Simulation summary

formula  space group  case  functional  remark  result
silver indium ditelluride(110) slab  I-42d, tetragonal  6.8 Å film  r²SCAN  -  IP 5.5 eV
Mo5B2Si  Fmmm, orthorhombic  indium on the silicon site (In_{Si}), 1 in 4  GGA-PBE  -  density of states N(E) averaged over approximately E_F ± 0.4 eV 0.618 states/eV per atom
MgZnO2(11-20) slab  R3m, rhombohedral  8.1 Å film  PBE+D3(BJ)  -  EA 3.7 eV
GaAlNAs  R3m  (11-20) surface, 7.1 Å film  PBE+D3  -  EA 4.5 eV
Li3AgPd2H4  Amm2, orthorhombic  -  PET-MAD-S 1.6 (machine-learned potential)  -  aggregate shear-wave velocity V_S 2.116 km/s; Debye temperature (elastic) 323.6 K
Ge8S4TeSe3  Cm, monoclinic  -  LDA  -  CBM effective mass 0.22 m_0
β-Ti3Au  Pm-3n  Ag substituting for Au, 12.5% Ag  GGA-PBEsol  -  density of states N(E) averaged over approximately E_F ± 0.4 eV 1.105 states/eV per atom
Ag3CuI4  P-43m  -  HSE  -  theoretical widest band gap in the vicinity of the Fermi level 2.446 eV; theoretical occupied-unoccupied gap 2.446 eV
zincblende boron monophosphide(110) slab  F-43m, cubic  14.4 Å film  r²SCAN  -  EA 5.1 eV
Hf3Ge2  P4/mbm, tetragonal  -  GGA-PBE  -  density of states N(E) averaged over approximately E_F ± 0.4 eV 0.593 states/eV per atom
Ca2SnGe  -  (010)-oriented slab, about 9 Å thick (on the ordered crystal's own axes), with Ba for the outermost Ca  HSE  doubtful: this k-mesh is coarse for a metal  WF 2.7 eV
gamma-indium(II) selenide  -  two-dimensional crystal, 3 layers  PBE+D3(BJ)  -  IP 5.5 eV